First-principles data

formula  space group  functional  remark  result
cubic MnZn$_4$  Im$\bar{3}$m  PET-OMat-S (machine-learned potential)  not the ground state  volume per atom 19.1 Å³ per atom
cubic HfPdCuSn  F$\bar{4}$3m  GGA-PBEsol  -  volume per atom 16.7 Å³ per atom
orthorhombic ordered Sn$_{0.25}$Si$_{0.75}$O$_2$  Pmmm  GGA-PBEsol  -  S-wave velocity of the polycrystalline material 5.484 km/s; elastic Debye temperature θ$_D$ 872.8 K
tetragonal Y$_3$Ru$_2$Pt  P4/mmm  r2SCAN meta-GGA  doubtful  Drude plasma frequency for light polarized in the basal plane 4.218 eV